Computed values

We ran transition-state theory on r2SCAN+rVV10 on the reaction Hf(NMe2)4 → Hf(NMe2)3* + NMe2* (Hf(NMe2)4 = tetrakis(dimethylamido)hafnium) at a full inhibitor layer of ethanol (bound by EtOH → C2H5O* + ½ H2; 5.7 per nm²) on bare Ru(0001) (1.57 nm² cell, gas at 10 Pa) (remark: not checked against measurements; from a constrained structure, not a true saddle; the inhibitors move aside, over an unknown barrier; with estimated vibrations) and found that its log10 of the forward prefactor in s⁻¹ at 250 °C, with the adsorbed state as the initial state is 8.6 and its log10 of the forward rate constant from the adsorbed state (s⁻¹) at 250 °C is -15.4.

We ran transition-state theory on r2SCAN+rVV10 on the reaction [C4H9S]* + MoO2Br2 → Br* + [C4H9S]MoO2Br at a full inhibitor layer of butanethiol (bound by BuSH → C4H9S* + ½ H2; 5.6 per nm²) on clean TiN (100) facet (1.78 nm² cell, gas at 10 Pa) (remark: not checked against measurements; from a constrained structure, not a true saddle; the reference layer relaxed to a lower form; the top may be a constrained point on the way into the layer; with estimated vibrations) and found that its log10 of the forward prefactor in s⁻¹ at 400 °C, with the adsorbed state as the initial state is 12.6 and its log10 of the forward rate constant from the adsorbed state (s⁻¹) at 400 °C is -1.9.

When the reaction N-H* + Hf(OtBu)4 → N-Hf(OtBu)3* + tBuOH (Hf(OtBu)4 = tetrakis(tert-butoxo)hafnium) on β-Si3N4(0001) surface terminated with 6.0 OH nm⁻² and 6.0 NH nm⁻² (1.50 nm² cell, gas at 10 Pa) is calculated with transition-state theory on r2SCAN+rVV10 (remark: this method missed its lab check on sticking probabilities; a higher saddle may lie on the way; the slab has a lower form; with estimated vibrations), the log10 of the forward prefactor in s⁻¹ at 250 °C, with the adsorbed state as the initial state is 10.7 and the log10 of the forward rate constant from the adsorbed state (s⁻¹) at 250 °C is -4.6.

When the reaction O-H* + Ru(EtCp)(dmpd) → O-Ru(dmpd)* + EtCpH (Ru(EtCp)(dmpd) = (2,4-dimethylpentadienyl)(ethylcyclopentadienyl)ruthenium) on amorphous SiO2 surface bearing 4.1 OH groups per nm² (1.45 nm² cell, gas at 10 Pa) is calculated with transition-state theory on r2SCAN+rVV10 (remark: this method missed its lab check on sticking probabilities; an approximate top, which may be no true saddle; one patch of a glass that a learned potential made; the saddle may be that of another motion; the slab has a lower form; with estimated vibrations), the log10 of the forward prefactor in s⁻¹ at 250 °C, with the adsorbed state as the initial state is 12.7 and the log10 of the forward rate constant from the adsorbed state (s⁻¹) at 250 °C is -0.7.

We ran transition-state theory on r2SCAN+rVV10 on the reaction [C2H5O]* + Hf(NMe2)4 → NMe2* + [C2H5O]Hf(NMe2)3 (Hf(NMe2)4 = tetrakis(dimethylamido)hafnium) at a full inhibitor layer of ethanol (bound by EtOH + OH* → C2H5O* + H2O; 5.9 per nm²), less one molecule per cell, on amorphous HfO2 surface bearing 6.7 OH groups per nm² (1.19 nm² cell, gas at 10 Pa) (remark: not checked against measurements; a higher saddle may lie on the way; an unconfirmed saddle; one patch of a glass that a learned potential made; with estimated vibrations) and found that its log10 of the forward prefactor in s⁻¹ at 250 °C, with the adsorbed state as the initial state is 7.5 and its log10 of the forward rate constant from the adsorbed state (s⁻¹) at 250 °C is -12.6.

When the reaction Mo(CO)6 → Mo(CO)5* + CO at a full inhibitor layer of HCOOH (bound by HCOOH + OH* → CHO2* + H2O; 4.5 per nm²) on amorphous Al2O3 surface bearing 7.2 OH groups per nm² (1.11 nm² cell, gas at 10 Pa) is calculated with transition-state theory on r2SCAN+rVV10 (remark: not checked against measurements; from a constrained structure, not a true saddle; one patch of a glass that a learned potential made; the slab has a lower form; with estimated vibrations), the log10 of the forward prefactor in s⁻¹ at 250 °C, with the adsorbed state as the initial state is 12.7 and the log10 of the forward rate constant from the adsorbed state (s⁻¹) at 250 °C is -10.0.

We ran transition-state theory on r2SCAN+rVV10 on the reaction [C6H5N3]* + Mo(CO)6 → [C6H5N3]Mo(CO)5* + CO at a full inhibitor layer of benzotriazole (bound by benzotriazole → C6H5N3*; 2.0 per nm²) on bare W(110) (1.48 nm² cell, gas at 10 Pa) (remark: not checked against measurements; with estimated vibrations) and found that its log10 of the forward prefactor in s⁻¹ at 250 °C, with the adsorbed state as the initial state is 13.1 and its log10 of the forward rate constant from the adsorbed state (s⁻¹) at 250 °C is 0.3.